According to LAK on r2SCAN geometries, a Zn atom (bonded to 5 O; to 4 O without the defect; 2.40 Å from the defect) at interstitial H (charge -1; as a hydroxyl; nearest metals Zn at 2.4 Å, Zn at 2.5 Å, Ga at 2.5 Å, Ga at 2.8 Å and In at 3.2 Å) in amorphous mixed oxide of indium, gallium and zinc in the atomic proportions 1:1:4 (remark: such values missed their lab check; a learned potential made the glass; it may ionize in a larger cell; metals trap two of the electrons, and in HSE06 such forms are almost never as stable as charge +1; includes a lasting rearrangement of the glass) has a ⁶⁷Zn quadrupole coupling C_Q (eQV_zz/h) of 11.8 MHz. At the PBEsol + non-self-consistent spin-orbit coupling on rescaled r2SCAN geometries level, a free-standing (100) slab, 1.16 nm thick, of cubic Ta in Im$\bar{3}$m (7-monolayer film, J ∥ [001], 300 K) (remark: not checked against measurements) shows a Sharvin conductance per width G$_{Sh}$/W at a Fermi-level offset of -0.2 eV of 18.5 G₀/nm, a Sharvin conductance per width G$_{Sh}$/W at a Fermi-level offset of -0.1 eV of 17.1 G₀/nm, a Sharvin conductance per width G$_{Sh}$/W at a Fermi-level offset of +0.1 eV of 13.5 G₀/nm and a Sharvin conductance per width G$_{Sh}$/W at a Fermi-level offset of +0.2 eV of 11.6 G₀/nm. According to rev-vdW-DF2//r2SCAN+rVV10, the reaction NH2(surface) + 1/2 F2(g) → F(surface) + 1/2 N2(g) + H2(g) on AlN(10-10), with one NH2 on each top Al and one H on each top N, after replacing 6.5 NH2 per nm² by F (0.93 nm² slab cell) (remark: not checked against measurements) has a mean reaction energy between zero coverage and this coverage of -3.04 eV. At the transition-state theory on rev-vdW-DF2//r2SCAN+rVV10 level, the reaction MoOF4 → MoOF3* + F* at a full inhibitor layer of acetic acid (bound by AcOH → C2H3O2* + ½ H2; 5.6 per nm²) on clean TiN(100) (10 Pa gas pressure, 1.78 nm² cell) (remark: not checked against measurements; each molecule is taken to wait as the bound ion; from a constrained structure, not a true saddle; its electronic state is in doubt; other bonds change too; the adsorbed precursor is ionized, so this holds only at about one per cell; the inhibitors move aside, over an unknown barrier; the product can fall back, so it assumes a further step that takes 1 s; with estimated vibrations) shows a log10 of the net rate per site in s⁻¹ at 250 °C, ignoring competing reactions of -7.9, a log10 of the net rate per site in s⁻¹ at 400 °C, ignoring competing reactions of -9.3 and a log10 of the net rate per site in s⁻¹ at 550 °C, ignoring competing reactions of -10.2. At the ωB97M-V/SMD//B3LYP-D4 level, the cleavage of the B–F bond of [B(OH)F$_2$-F]⁻ by OH⁻ in water (dissociative mechanism, 3 additional explicit waters, etchant concentration 1 mol/L) (remark: this method missed its lab check; continuum solvation is poor at so high a charge) shows an activation free energy at 25 °C (largest rise from the reactants or any earlier minimum) of 83.4 kJ mol⁻¹, a log10(k$_{Eyring}$/s⁻¹) per bond at 25 °C with 1 mol/L etchant of -1.8 and a log_10 of the second-order transition-state theory rate constant per bond in M⁻¹ s⁻¹ (25 °C, dilute limit) of -1.8. According to rev-vdW-DF2, *Al(C$_2$H$_5$)Cl → *Al(C$_2$H$_5$) + *Cl on Al$_3$Ti(110) (Al-terminated) has a r(Al···Cl) of the scissile bond in the transition structure of 3.29 angstrom, an absolute value of the transition-state imaginary frequency, frozen slab of 54 cm^-1, a Bader charge on the adsorbate in the transition state (net) of -0.82 e and a zero-point energy correction to the forward activation energy of -0.01 eV. At the r2SCAN+rVV10 level, the 180° DW on (10$\bar{1}$0) in wurtzite-type Ga$_{0.917}$La$_{0.083}$N (zigzag inversion domain wall IDB*, one random distribution of the alloying elements, 216 sites in the model) (remark: not checked against measurements) shows a domain wall energy density of 231 mJ/m² and a mean areal energy barrier for flat-wall motion over one step of 537 mJ/m². According to r2SCAN-D4/SMD//B3LYP-D4, the aqueous cleavage of the Ge-Ge bond of GeH(GeH3)2-GeH3 (a cluster model of germanium) by HF (3 further explicit waters, etchant at 1 mol/L, direct path with no adduct) (remark: this method missed its lab check; ωB97M-V's barriers for Ge and SiGe are far above those from measured etch rates) has an activation free energy at 25 °C (largest rise from the reactants or any earlier minimum) of 161.4 kJ mol⁻¹ and a log10(k$_{Eyring}$/s⁻¹) per bond at 25 °C with 1 mol/L etchant of -15.5.